Calculated properties

formula & symmetry & system & functional & remark & result \\
\hline
short-circuited capacitor of tetragonal P4mm PbZr₀.₅Ti₀.₅O₃(001) with Co-terminated CoAl(001) electrodes & - & 16 cation planes thick, ending in (Zr,Ti)O2 below and PbO above, ordered alloy, CsCl-type CoAl strained to fit the film, abrupt single-domain model & PBEsol on r²SCAN+rVV10 geometries & not checked against measurements; sensitive to spin; a band edge is near the Fermi level in r2SCAN+rVV10, so carriers may spill into the film & ΔΦ_Bn (mean of top and bottom interfaces, up minus down polarization) 0.06 eV \\
gas-phase reaction cyclo[C(CHCHO)CHCHCHCH] → cyclo[C(CHCO)CHCHCHCH] + H & - & - & RPBE//PBE0-D3(BJ) & - & heat of reaction, ΔH, at 298 K 275.5 kJ/mol \\
interstitial O near the interface of amorphous ZrO2 on amorphous Al2O3 & - & 1.5 Å into the amorphous Al2O3 from interface 1, bonded to 1 Al + 3 Zr at charge +2, bonded to 3 Al + 1 Zr at charge -2, Fermi level at the VBM of amorphous ZrO2, against O2 molecules & DFT-HSE06 & one site in one model; the defect moves or rebonds away from this site; its depth differs with its charge; not checked against measurements & formation energy (q = +2) -1.69 eV; formation energy (q = +1) -0.09 eV \\
boron monophosphide & F4̄3m & Y on B's site at the coherent twin boundary on (111), rotational twin, 0 charge state, energy at its bulk site set to zero & r²SCAN (VASP) & not checked against measurements; a lower structure may be missing & E_site (hexagonal stacking, 1.0 Å from the fault midplane toward the anion face) 0.068 eV; site energy at 1.6 Å from the fault center toward the cation face (cubic stacking) -0.318 eV; site energy at 3.6 Å from the fault center toward the anion face (cubic stacking) 0.229 eV; site energy at 4.3 Å from the fault center toward the cation face (cubic stacking) 0.048 eV; site energy at 6.9 Å from the fault center toward the cation face (cubic stacking) 0.003 eV \\
initially clean rutile SnO₂(110) with 2.3 adsorbed HBr molecules per nm² & - & A = 1.29 nm² per surface cell & r²SCAN+rVV10 & from a provisional projection; sensitive to the slab's thickness & mean ICOHP per Br-Sn bond, added Br with 1 Sn neighbors -4.63 eV; mean ICOBI per Br–Sn bond, added Br with 1 Sn neighbors 0.69 \\
monoclinic (P21/c) HfO2 with Mg on 3.12% of the cation sites and Mo on 3.12% of the cation sites & - & stress-free, one quasi-random Hf30MgMoO64 cell & r²SCAN+rVV10 & - & average Born effective charge of Mg 2.39 e; average Born effective charge of Hf 5.16 e; average Born effective charge of Mo 6.31 e; average Born effective charge of O -2.55 e \\
monoclinic zirconium oxide & - & La_Zr–Ta_Zr, charge +1, spin 1/2, about C1 symmetry, nucleus: Zr with 7 O at 2.01 to 2.71 Å, 2.71 Å from the atom with the most spin & DD-PBE0 on HSE06 geometries & hardly checked against measurements for such a metal; a lower, rearranged state exists; the isotropic part lacks core polarization & axial hyperfine parameter b of ⁹¹Zr (defined by A∥ = a + 2b) 0.48 MHz \\
fluorinated wurtzite ZnO(101̄0) with 11.9 F per nm² & - & surface Zn atom (bonded to 3 F and O, and to O of the adsorbate; 1.3 Å below the adsorbate-free surface's top heavy atom) beside intact adsorbed acetic acid, adsorbed at a surface density of 0.75 × 10¹⁴ per cm² & PBEsol ΔSCF on r²SCAN+rVV10 geometries & its lab check passed, but had no case like this; the surface is metastable, as it has a lower form; its calibration, in a metal, may not carry over & BE(Zn 2p3/2) relative to E_vac of the surface prior to adsorption (single-line experimental calibration) 1028.10 eV \\